As measured, MgTe (phase not stated) at ambient pressure has a band gap of 3.6 eV.
Task: estimate the mBJ result for magnesium telluride (MgTe) (R3m) (at p = 1 GPa).
Answer: calculated band gap 3.63 eV

Q: What does revM06 give for GaAlB2P4 (Amm2) (-1% biaxial strain in the (001) plane)?
A: The calculated smallest direct gap is 2.728 eV, the energy relative to the unstrained cell is 2.448 meV/atom and the mean in-plane stress, positive in tension is -2.382 GPa.

Task: estimate the r²SCAN result for Pt8Sc (I4/mmm).
Answer: formation energy -0.52 eV per atom

Task: estimate the r²SCAN result for Al2PSb (R3m).
Answer: calculated band gap 0.86 eV

Task: estimate the PBEsol result for As3BN4 (P-43m).
Answer: lowest optical phonon at the zone centre (negative if imaginary) -207.4 cm⁻¹

Q: What does LDA give for zirconium(IV) sulfide (ZrS2) (R-3m)?
A: The calculated smallest direct gap is 1.471 eV.

Task: estimate the DD-r2SCANH result for AlGaS4Sr (P4/nbm) (in the BaGaAlS4 lattice).
Answer: calculated band gap 4.80 eV

Q: What does PBEsol+SOC give for Ca2HfP4Zr (P2/m)?
A: The density of states within about 0.2 eV of the Fermi level is 0.149 states/eV per atom.

Task: estimate the MS-PBEl result for CuOSeY (P4/nmm).
Answer: formation energy -1.97 eV per atom

Task: estimate the r²SCAN result for C2NRuW2 (Amm2).
Answer: density of states within about 0.2 eV of the Fermi level 0.292 states/eV per atom, Drude plasma energy (mean over directions) 3.322 eV and resistivity times mean free path, ρλ (mean over directions) 19.01 10⁻¹⁶ Ω m²

Q: What does MACE-MPA-0 (machine-learned potential) give for Cu3GaO6Y2 (C2/m)?
A: The bulk modulus is 116 GPa.

Task: estimate the r2SCAN+D3(BJ) result for Sn2S2SeTe (P1).
Answer: highest zone-centre vibration of the computed cell 301.8 cm⁻¹

Q: What does r²SCAN give for MgHgTe2 (P3m1)?
A: The mean electron effective mass is 0.07 electron masses.

Q: What does r²SCAN give for La3Y3Al2C2 (Fmmm)?
A: The volume is 25.9 Å³ per atom.

Task: estimate the r2SCAN+SOC result for BaCdPt4 (F-43m) (biaxial ε∥ = +1%, (001) plane).
Answer: density of states within about 0.2 eV of the Fermi level 0.748 states/eV per atom, energy relative to the unstrained cell 1.891 meV/atom and mean in-plane stress, positive in tension 1.503 GPa

Q: What does N12-SX give for AsAu3KNa2Sb (R3m)?
A: The volume is 25.6 Å³ per atom.